Calculated properties

atomistic model 3 of SiO2 on the (001) surface of silicon, Si atom (bonded to 1 H at 1.69 Å and 4 Si at 2.34 to 2.49 Å; bonded to the added H; 7.8 Å into the Si from the other interface) at interstitial H (charge -1; 8.9 Å into the Si from the interface) in a stack by PBEsol ΔSCF on HSE06 geometries (remark: atoms' shifts narrowly missed their lab check; one small model of the interface; the frozen core made Si's shifts 12% too large in test molecules) -> core-level Si 2p binding-energy shift (relative to the same atom without the defect) -0.40 eV, initial-state part of the Si 2p shift (relative to the same atom without the defect) -0.40 eV, final-state (screening) part of the Si 2p shift (relative to the same atom without the defect) 0.00 eV
(001)-oriented monoclinic HfO2 on amorphous SiO2, Si atom (bonded to 3 O at 1.69 to 1.75 Å and 1 Hf at 2.69 Å; 1.4 Å from the defect's centre; 0.6 Å into the amorphous SiO2 from the interface) at an O vacancy (charge -1; spin moment 1 μB; 0.6 Å into the amorphous SiO2 from the interface) in a stack by PBEsol ΔSCF on HSE06 geometries (remark: atoms' shifts narrowly missed their lab check; one small model of the interface; the mean of any spin-split line; the frozen core made Si's shifts 12% too large in test molecules) -> core-level Si 2p binding-energy shift (relative to the mean line inside the amorphous SiO2 without the defect) -2.60 eV
orthorhombic Hf0.5Zr0.5O2(100) on amorphous SiO2, Si atom (bonded to 3 O at 1.61 to 1.66 Å and 1 Si at 2.27 Å; 2.6 Å from the defect's centre; 1.6 Å into the amorphous SiO2 from the interface) at an O vacancy (charge 0; 0.6 Å into the amorphous SiO2 from the interface) in a stack by PBEsol ΔSCF on HSE06 geometries (remark: atoms' shifts narrowly missed their lab check; one small model of the interface; the alloy is an ordered stand-in; includes a wider rearrangement of the stack; the frozen core made Si's shifts 12% too large in test molecules) -> core-level Si 2p binding-energy shift (relative to the same atom without the defect) -0.97 eV, initial-state part of the Si 2p shift (relative to the same atom without the defect) -0.64 eV, final-state (screening) part of the Si 2p shift (relative to the same atom without the defect) -0.33 eV
4H-SiC in P63mc, interstitial Au, 4H polytype, charge -1, on the Si site with 4 C at 1.88 to 1.89 Å, atom: Si with 3 C at 1.86 to 1.98 Å, 1 Au at 2.27 Å and 5 Si at 2.34 to 2.48 Å, part of the defect by r²SCAN ΔSCF (remark: such values missed their lab check; the frozen core may make Si's shifts 10 to 20% too large) -> core-level Si 2p binding-energy shift (relative to the mean over Si's sites in the perfect crystal) -0.85 eV, initial-state part of the Si 2p shift (relative to the mean over Si's sites in the perfect crystal) -0.48 eV, final-state (screening) part of the Si 2p shift (relative to the mean over Si's sites in the perfect crystal) -0.37 eV
film of HfO2 on SiO2-covered Si(001), Si atom (bonded to 4 Si at 2.34 to 2.38 Å; 2.7 Å from the defect's centre; 1.8 Å into the Si from the Si/SiO2 interface at the channel's upper face) at interstitial H (charge -1; 0.9 Å into the Si from the Si/SiO2 interface at the channel's upper face) in a stack by r²SCAN ΔSCF on HSE06 geometries (remark: atoms' shifts narrowly missed their lab check; one small model of the interface; the frozen core made Si's shifts 12% too large in test molecules) -> core-level Si 2p binding-energy shift (relative to the same atom without the defect) -0.78 eV
N-incorporated SiO2 on 4H-SiC(11-20), Si atom (bonded to 4 O at 1.60 to 1.64 Å; 6.1 Å from the defect's centre; 3.5 Å into the amorphous SiO2 from the other interface) at interstitial H (charge +1; 3.1 Å into the amorphous SiO2 from the interface) in a stack by PBEsol ΔSCF on HSE06 geometries (remark: atoms' shifts narrowly missed their lab check; one small model of the interface; the frozen core made Si's shifts 12% too large in test molecules) -> core-level Si 2p binding-energy shift (relative to the same atom without the defect) 0.44 eV, initial-state part of the Si 2p shift (relative to the same atom without the defect) 0.46 eV, final-state (screening) part of the Si 2p shift (relative to the same atom without the defect) -0.02 eV
HfO2/SiO2 on s-Si0.75Ge0.25(001) (pseudomorphic to Si), Si atom (bonded to 1 H at 1.49 Å, 1 O at 1.68 Å, 1 Si at 2.34 Å and 1 Ge at 2.42 Å; bonded to the added H; 0.3 Å into the Si0.75Ge0.25 from the Si0.75Ge0.25/SiO2 interface at the channel's upper face) at an O vacancy with added H and OH (charge 0; 0.2 Å into the amorphous SiO2 from the Si0.75Ge0.25/SiO2 interface at the channel's upper face) in a stack by PBEsol ΔSCF on HSE06 geometries (remark: atoms' shifts narrowly missed their lab check; one small model of the interface; the alloy is an ordered stand-in; the frozen core made Si's shifts 12% too large in test molecules) -> core-level Si 2p binding-energy shift (relative to the same atom without the defect) -0.68 eV, initial-state part of the Si 2p shift (relative to the same atom without the defect) -0.48 eV, final-state (screening) part of the Si 2p shift (relative to the same atom without the defect) -0.20 eV
SiO2 on Si0.75Ge0.25(110) biaxially strained to the Si lattice constant, Si atom (bonded to 1 F at 1.59 Å, 2 O at 1.60 to 1.62 Å and 1 Si at 2.32 Å; bonded to the added F; 1.3 Å into the amorphous SiO2 from the interface) at a Si dangling bond (backed by two O and one Si) with added F (charge 0; 1.7 Å into the amorphous SiO2 from the interface) in a stack by r²SCAN ΔSCF on HSE06 geometries (remark: atoms' shifts narrowly missed their lab check; one small model of the interface; the frozen core made Si's shifts 12% too large in test molecules; includes this model's interface dipole) -> core-level Si 2p binding-energy shift (relative to the mean line inside the Si0.75Ge0.25 without the defect) 2.81 eV